Calculated properties

amorphous HfF4, ligand transfer F* + AlCl(CH3)2 → CH3* + AlFCl(CH3), which hands CH3 to a top Hf atom (originally bonded to 6 F), 1.39 nm² cell by r2SCAN+rVV10 (remark: one site of one small amorphous model) → length of the new C-Hf bond in the product 2.17 Å